First-principles data

At the DD-r2SCAN level, a H interstitial defect in zinc blende gallium(III) phosphide (F-43m, #216) (overall spin moment 1 μB when the defect charge is 0, 0 μB when it is -1, metastable arrangement when it is -1) (remark: one charge is never the lowest (negative U); such values missed their lab check) shows an energy released on relaxing charge state 0 from the equilibrium geometry of charge state -1 to its own of 0.26 eV, a mean number of phonons emitted (Huang–Rhys factor) on relaxing in charge state 0 from the charge -1 geometry of 14, an effective phonon energy at charge 0, 0/-1 configuration coordinate of 18 meV, an energy released on relaxing charge state -1 from the equilibrium geometry of charge state 0 to its own of 0.25 eV, a mean number of phonons emitted (Huang–Rhys factor) on relaxing in charge state -1 from the charge 0 geometry of 13 and an effective phonon energy at charge -1, 0/-1 configuration coordinate of 18 meV.
At the HISS level, an O interstitial defect neighboring a C interstitial in 4H-silicon carbide (P6_3mc, #186) (M_tot = 0 μ_B at q = +2, M_tot = 1 μ_B at q = +1) (remark: such values missed their lab check) shows an energy released on relaxing charge state +2 from the equilibrium geometry of charge state +1 to its own of 0.49 eV, a mean number of phonons emitted (Huang–Rhys factor) on relaxing in charge state +2 from the charge +1 geometry of 5.8, an effective phonon energy at charge +2, +2/+1 configuration coordinate of 78 meV, an energy released on relaxing charge state +1 from the equilibrium geometry of charge state +2 to its own of 0.48 eV, a mean number of phonons emitted (Huang–Rhys factor) on relaxing in charge state +1 from the charge +2 geometry of 5.8 and an effective phonon energy at charge +1, +2/+1 configuration coordinate of 78 meV.
At the r²SCAN level, a Ni substitutional on Zr in monoclinic zirconium oxide (P2_1/c, #14) (overall spin moment 2 μB when the defect charge is +2, 1 μB when it is +1, metastable arrangement when it is +1) (remark: the same atoms are lower as another defect; one charge would lose its carrier to a band; from an extrapolated curve; such values missed their lab check) shows an energy released on relaxing charge state +2 from the equilibrium geometry of charge state +1 to its own of 0.60 eV and a mean number of phonons emitted (Huang–Rhys factor) on relaxing in charge state +2 from the charge +1 geometry of 14.
At the r²SCAN level, an Os substitutional on Zn in wurtzite zinc(II) oxide (overall spin moment 2 μB when the defect charge is +2, 3 μB when it is +1, metastable arrangement when it is +2) (remark: a lower electronic state was found; the spin is unsure; from an extrapolated curve; such values missed their lab check) shows an energy released on relaxing charge state +1 from the equilibrium geometry of charge state +2 to its own of 1.07 eV and a mean number of phonons emitted (Huang–Rhys factor) on relaxing in charge state +1 from the charge +2 geometry of 48.
At the HISS level, a vacant Al site neighboring a Zn substitutional on Al in w-aluminum nitride (M_tot = 2 μ_B at q = 0, M_tot = 3 μ_B at q = -1) (remark: the spin is unsure; may be a broken-symmetry spin state; such values missed their lab check) shows an energy released on relaxing charge state 0 from the equilibrium geometry of charge state -1 to its own of 0.84 eV, a mean number of phonons emitted (Huang–Rhys factor) on relaxing in charge state 0 from the charge -1 geometry of 13, an effective phonon energy at charge 0, 0/-1 configuration coordinate of 57 meV, an energy released on relaxing charge state -1 from the equilibrium geometry of charge state 0 to its own of 0.66 eV, a mean number of phonons emitted (Huang–Rhys factor) on relaxing in charge state -1 from the charge 0 geometry of 9.8 and an effective phonon energy at charge -1, 0/-1 configuration coordinate of 57 meV.
At the HSE06 level, a Cr interstitial defect neighboring a C substitutional in diamond cubic silicon (overall spin moment 5 μB when the defect charge is +1, 4 μB when it is 0, metastable arrangement when it is 0) (remark: the pair isn't bound at some charges; a lower electronic state isn't ruled out; such values missed their lab check) shows an energy released on relaxing charge state +1 from the equilibrium geometry of charge state 0 to its own of 0.09 eV, a mean number of phonons emitted (Huang–Rhys factor) on relaxing in charge state +1 from the charge 0 geometry of 3.8, an effective phonon energy at charge +1, +1/0 configuration coordinate of 25 meV, an energy released on relaxing charge state 0 from the equilibrium geometry of charge state +1 to its own of 0.06 eV, a mean number of phonons emitted (Huang–Rhys factor) on relaxing in charge state 0 from the charge +1 geometry of 2.8 and an effective phonon energy at charge 0, +1/0 configuration coordinate of 22 meV.
According to HSE06, a Ta substitutional on Al in α-aluminium oxide (R-3c, #167) (M_tot = 3 μ_B at q = -1, M_tot = 2 μ_B at q = -2) (remark: such values missed their lab check) has an energy released on relaxing charge state -1 from the equilibrium geometry of charge state -2 to its own of 2.43 eV.
At the HSE06 level, Ba on W's site in 2H-WS2 (P63/mmc) (remark: not converged with the cell's size; unreliable, as a larger cell changes the relaxation energy greatly) shows a relaxation energy for hole capture in charge state -2 of 0.06 eV.
At the r²SCAN level, a H interstitial defect neighboring a Zn substitutional on In in bixbyite indium sesquioxide (Ia-3, #206) (6-fold O-coordinated In site, mean distance 2.19 Å, total magnetic moment 1 μB for q = +1 and 0 μB for q = 0, metastable configuration for q = 0) (remark: from an extrapolated curve; such values missed their lab check) shows an energy released on relaxing charge state +1 from the equilibrium geometry of charge state 0 to its own of 0.42 eV and a mean number of phonons emitted (Huang–Rhys factor) on relaxing in charge state +1 from the charge 0 geometry of 9.5.
According to HSE06, Bi on Ge's site next to S on Ge's site in diamond-cubic Ge (Fd-3m) (net spin 1 μB at charge 0 and 0 μB at charge -1) (remark: it has rearranged away from the named sites; one charge is never the lowest (negative U); from an extrapolated curve; such values missed their lab check) has an energy released on relaxing charge state -1 from the equilibrium geometry of charge state 0 to its own of 0.37 eV and a mean number of phonons emitted (Huang–Rhys factor) on relaxing in charge state -1 from the charge 0 geometry of 30.
According to HSE06, Sc on Y's site in cubic Y2O3 (Ia-3) (on the Y site with 6 O neighbours at a mean 2.28 Å, net spin 0 μB at charge 0 and 1 μB at charge -1) (remark: such values missed their lab check) has an energy released on relaxing charge state 0 from the equilibrium geometry of charge state -1 to its own of 1.35 eV, a mean number of phonons emitted (Huang–Rhys factor) on relaxing in charge state 0 from the charge -1 geometry of 36, an effective phonon energy at charge 0, 0/-1 configuration coordinate of 33 meV and an effective phonon energy at charge -1, 0/-1 configuration coordinate of 33 meV.
According to HSE06, a vanadium substitutional on Al in rhombohedral lanthanum aluminum oxide (M_tot = 0 μ_B at q = +2, M_tot = 1 μ_B at q = +1) (remark: such values missed their lab check) has an energy released on relaxing charge state +2 from the equilibrium geometry of charge state +1 to its own of 0.92 eV, a mean number of phonons emitted (Huang–Rhys factor) on relaxing in charge state +2 from the charge +1 geometry of 18, an effective phonon energy at charge +2, +2/+1 configuration coordinate of 44 meV, an energy released on relaxing charge state +1 from the equilibrium geometry of charge state +2 to its own of 0.95 eV, a mean number of phonons emitted (Huang–Rhys factor) on relaxing in charge state +1 from the charge +2 geometry of 18 and an effective phonon energy at charge +1, +2/+1 configuration coordinate of 45 meV.